Calculated properties

an As dangling bond with two Ga and one Al back bonds near the interface between Al2O3 and As-terminated GaAs(001) (1.0 Å into the GaAs from interface 2, the lower As-terminated (001) face of GaAs against Al2O3, total charge 0, reaction: As-H → bare As + H on a nearby anion) was studied in RPBE (remark: one path at one site in one model; not checked against measurements), where its energy of the initial state relative to the neutral passivated site alone equals 0.07 eV, its energy of the transition state relative to the neutral passivated site alone equals 1.69 eV and its energy of the final state relative to the neutral passivated site alone equals 1.29 eV.